r2SCAN + a wind-force scattering model predicts that the Zn solute–vacancy exchange jump into a neighboring Rh site of cubic Rh (Fm-3m) (2.69 Å hop along (0, 0.5, 0.5) in fractional coordinates) (remark: this method missed its lab check; its sign is often wrong in transition metals) has a wind effective charge–resistivity product K for current along the hop direction (negative if the atom is pushed with the electrons) of 30 uOhm cm.
HSE06//r2SCAN+rVV10 gives the reaction HF(g) → HF(surface, split or whole) on HF-adsorbed β-Si3N4(0001) (5.3 HF per nm², starting termination 6.0 F and 6.0 NH per nm²) (periodic surface cell, 1.50 nm² in area) (remark: not checked against measurements; a rebuilt layer, which a real surface needn't reach) an average reaction energy from zero to this coverage of -0.82 eV and a mean reaction energy between 4.0 nm⁻² and this coverage of -0.92 eV.
r2SCAN+rVV10 gives the reaction N-H* + Ru(C6H6)(chd) → N-Ru(C6H6)(chd·H)* (Ru(C6H6)(chd) = (benzene)(1,3-cyclohexadiene)ruthenium) on AlN(0001), with NH2 on three in four of the top Al atoms and NH3 on the rest (1.00 nm² cell) (remark: this method missed its lab check on barriers; a lower path may exist; the polar slab has an unscreened field) a barrier height measured from the adsorbed state of 2.37 eV and a TS energy relative to separated reactants of 1.75 eV.
LAK + Boltzmann transport with a constant mean free path gives tetragonal IrTi (cell and coordinates from the r²SCAN meta-GGA) (remark: not checked against measurements; the lattice has imaginary phonons at 295 K in one or more functionals) a transverse orbital magnetoresistance Δρ/ρ at Bλ = 100 T nm (averaged over three axes) of 0.40 %, a transverse orbital magnetoresistance Δρ/ρ at Bλ = 1000 T nm (averaged over three axes) of 17 %, a longitudinal Lorentz-force magnetoresistance Δρ/ρ0 (three-axis mean, B × mean free path = 100 T nm) of 0.11 % and a longitudinal Lorentz-force magnetoresistance Δρ/ρ0 (three-axis mean, B × mean free path = 1000 T nm) of 3.4 %.
LAK on r2SCAN geometries predicts that an O atom (bonded to 1 Ga and 3 Zn; to 1 In, 1 Ga and 3 Zn without the defect; 3.18 Å from the defect) at an O vacancy (charge 0; the missing O was bonded to 1 Ga and 3 Zn; nearest metals Zn at 1.7 Å, Zn at 1.8 Å, Ga at 1.8 Å, Zn at 2.6 Å and In at 3.4 Å) in InGaZnO4 in the amorphous phase (remark: such values missed their lab check; a learned potential made the glass; the sign means little, as η is near 1) has a ¹⁷O quadrupole coupling constant (C_Q) of -2.30 MHz.
r2SCAN-D4/SMD//B3LYP-D4 gives HF-assisted B–F bond hydrolysis in aqueous [B(OH)3-F]⁻ (3 further explicit waters, etchant at 1 mol/L, an alternative to the lowest path found, dissociative path) (remark: this method missed its lab check) a free energy of activation ΔG_act (25 °C, max. rise from reactants or any prior minimum) of 32.3 kJ mol⁻¹.
r2SCAN + spin-orbit coupling predicts that ZrCu4Ag (F-43m) (r2SCAN structure) has a ρ₀λ product (constant mean free path approximation) of 11.6 ×10⁻¹⁶ Ω m².
r2SCAN predicts that Hf on Mg's site in MgO (Fm-3m) (charge +2) (remark: such values missed their lab check, which had only other elements; the frozen core may make Mg's shifts 10 to 20% too large) has an initial-state contribution to the Mg 2p XPS binding-energy shift from the pristine crystal, averaged over 9 atoms 3.1 Å from the defect centre of 0.92 eV.